With DFT (r2SCAN), we obtain for Cu2FeNi9 [P4/mmm, #123] (uniaxial strain ε = -1.2% along [001]) an average volume per atom of 11 Å³ per atom.
Calculations on pyrochlore Lu2V2O7 [Fd-3m] (spins ferromagnetic) with r²SCAN-L yield an average volume per atom of 11 Å³ per atom.
Calculations on BCl3 [P63/m, #176] (under 8 GPa pressure) with PET-OMat-S+D3(BJ) (machine-learned potential) yield an average volume per atom of 18 Å³ per atom.
Calculations on Au5Co [P4/mmm, #123] (+1.5% (001) biaxial strain) with DFT (LDA) yield an average volume per atom of 16 Å³ per atom.
Calculations on LuCuSb2 [P4/nmm] with SevenNet-0 (machine-learned potential) yield an average volume per atom of 22 Å³ per atom.
Calculations on Ag6BiPd3Sn2 [P3m1, #156] with DFT (r2SCAN) yield an average volume per atom of 19 Å³ per atom.
With GFN1-xTB (tight binding), we obtain for MoN4Ti3 [R-3m, #166] (+2% (0001) biaxial strain) an average volume per atom of 10 Å³ per atom.
Calculations on SrMg2Ti2O7 [Cm] with DFT-PBEsol (remark: doubtful: it relaxed to a cell whose proportions differ from the given one's by over 8%) yield an average volume per atom of 11 Å³ per atom.
With PET-MAD-S 1.6 (machine-learned potential), we obtain for AgCl2F4FrSn [C2, #5] (-0.8% (001) biaxial strain) an average volume per atom of 25 Å³ per atom.
Calculations on NbNi5 [C2/m, #12] with PET-OMat-S (machine-learned potential) yield an average volume per atom of 12 Å³ per atom.
Calculations on NiO6SnY2 [P4/mmm, #123] with DFT-PBEsol yield an average volume per atom of 12 Å³ per atom.
Calculations on C23H11F5Te2S2 [P-1, #2] with BEEF-vdW yield an average volume per atom of 14 Å³ per atom.